First-principles data

When S4O5F8 (space group P1, no. 1) is calculated with PBE+D3, the atomic volume is 16.7 Å³/atom. When Li5CuS3 (space group Pm, no. 6) is calculated with r2SCAN meta-GGA, the crystallographic density Dx is 2.38 g cm⁻³, the energy relative to the most stable decomposition products is 94 meV per atom and the energy of cohesion is 3.50 eV/atom.